formula & symmetry & case & lab value & functional & remark & result \\
\hline
Si5C3Ge2 & R3m & - & - & PBE+D3 & - & D(E) averaged from about 0.2 eV below to about 0.2 eV above E$_{F}$ 0.235 states/eV per atom \\
HfSTe & - & sheet & - & RPBE & - & D(E) averaged from about 0.2 eV below to about 0.2 eV above E$_{F}$ 0.222 states/eV per atom \\
CoGe2TeO6 & Fm-3m & - & - & revTPSS & - & D(E) averaged from about 0.2 eV below to about 0.2 eV above E$_{F}$ 0.581 states/eV per atom; spin polarization ratio near the Fermi energy -97.74 %; maximum spin magnetic moment on a single atom 2.513 Bohr magnetons \\
TlSe & Pm-3m & - & - & LDA (VWN) & - & D(E) averaged from about 0.2 eV below to about 0.2 eV above E$_{F}$ 0.930 states/eV per atom; Fermi velocity averaged over the Fermi surface 5.000 10⁵ m/s \\
FeNbTe3 & P21/m & no spin & - & vdW-DF-cx & - & D(E) averaged from about 0.2 eV below to about 0.2 eV above E$_{F}$ 0.901 states/eV per atom \\
NiGe & P6$_{3}$/mmc & - & - & r2SCAN & - & D(E) averaged from about 0.2 eV below to about 0.2 eV above E$_{F}$ 0.459 states/eV per atom; Fermi velocity averaged over the Fermi surface 7.348 10⁵ m/s; G$_{VRH}$ 56.28 GPa; Hill Young's modulus E$_{H}$ 150.6 GPa; energy relative to the Pnma phase 29.13 meV per atom; ν (Hill average) 0.338 \\
TaNb$_{3}$C$_{2}$N$_{2}$ & Pm & - & - & PBE & - & D(E) averaged from about 0.2 eV below to about 0.2 eV above E$_{F}$ 0.521 states/eV per atom \\
TiMo2CN2 & P-3m1 & on the lattice of TiNb2CN2 & - & WC & - & D(E) averaged from about 0.2 eV below to about 0.2 eV above E$_{F}$ 0.542 states/eV per atom \\
PtPd$_{2}$NiGe$_{4}$ & Pm & -0.5% biaxial strain parallel to (001) & - & PBE & - & D(E) averaged from about 0.2 eV below to about 0.2 eV above E$_{F}$ 0.326 states/eV per atom; strain-induced change in total energy 0.442 meV per atom; average of the two in-plane principal stresses (tension taken as positive) -0.900 GPa \\
rock-salt NbC & Fm-3m & under biaxial strain of +2.25% in the (001) plane, other dimensions fixed & - & PBEsol & - & D(E) averaged from about 0.2 eV below to about 0.2 eV above E$_{F}$ 0.391 states/eV per atom; Fermi velocity averaged over the Fermi surface 7.732 10⁵ m/s \\
SnGeS$_{2}$TeSe & - & sheet, ΔL/L$_{0}$ = +3% along the in-plane direction orthogonal to a shortest lattice vector, other dimensions clamped & - & PBE+rVV10L & doubtful & D(E) averaged from about 0.2 eV below to about 0.2 eV above E$_{F}$ 0.256 states/eV per atom \\
Pt & Fm-3m & - & shear modulus = 61 GPa (fcc), Young's modulus = 171 GPa (face-centered cubic), C11 = 346.7 GPa (single crystal, 300 K), C12 = 250.7 GPa (single crystal, 300 K) & PBE & - & D(E) averaged from about 0.2 eV below to about 0.2 eV above E$_{F}$ 1.872 states/eV per atom; Fermi velocity averaged over the Fermi surface 4.073 10⁵ m/s; G$_{VRH}$ 58.61 GPa; Hill Young's modulus E$_{H}$ 163.2 GPa; elastic modulus C$_{11}$ 313.2 GPa; elastic modulus C$_{12}$ 222.4 GPa \\
Hf$_{2}$MoN$_{3}$ & P-3m1 & - & - & PBEsol & - & D(E) averaged from about 0.2 eV below to about 0.2 eV above E$_{F}$ 0.438 states/eV per atom \\
AgCu$_{4}$PdSn$_{2}$ & R3m & - & - & PBE & - & D(E) averaged from about 0.2 eV below to about 0.2 eV above E$_{F}$ 0.278 states/eV per atom \\
cubic antiperovskite MgCNi$_{3}$ & - & - & - & PBEsol & - & D(E) averaged from about 0.2 eV below to about 0.2 eV above E$_{F}$ 0.885 states/eV per atom \\
Mn$_{2}$NiO$_{3}$ & P-3m1 & -0.8% uniaxial deformation along [0001] & - & PBE & doubtful & D(E) averaged from about 0.2 eV below to about 0.2 eV above E$_{F}$ 1.012 states/eV per atom; spin polarization ratio near the Fermi energy -28.08 % \\